DFT results

Compound	Case	Functional	Remark	Result
an isolated pair of neutral O and Nb atoms	lowest electronic state found, classical scattering by the repulsive part of the potential, by centre-of-mass energy	scalar-relativistic CCSD(T)	not checked against measurements	transport cross section at 100 eV 2.50 Å²; transport cross section at 300 eV 1.58 Å²; transport cross section at 1000 eV 0.793 Å²
P–Os pair (neutral atoms, isolated)	lowest-lying state found, classical elastic scattering, repulsive part of the interaction, vs. relative kinetic energy	scalar-relativistic LDA	not checked against measurements	transport cross section at 100 eV 3.86 Å²; transport cross section at 300 eV 2.46 Å²; transport cross section at 1000 eV 1.31 Å²; transport cross section at 3000 eV 0.672 Å²
Kr–Cd pair (neutral atoms, isolated)	lowest-lying state found, classical elastic scattering, repulsive part of the interaction, vs. relative kinetic energy	scalar-relativistic ωB97M-V	not checked against measurements	transport cross section at 100 eV 4.94 Å²; transport cross section at 300 eV 3.10 Å²; transport cross section at 1000 eV 1.74 Å²; transport cross section at 3000 eV 0.907 Å²
N–Fe pair (neutral atoms, isolated)	lowest-lying state found, classical elastic scattering, repulsive part of the interaction, vs. relative kinetic energy	scalar-relativistic r2SCAN	not checked against measurements	transport cross section at 100 eV 1.82 Å²; transport cross section at 300 eV 1.10 Å²; transport cross section at 1000 eV 0.543 Å²; transport cross section at 3000 eV 0.227 Å²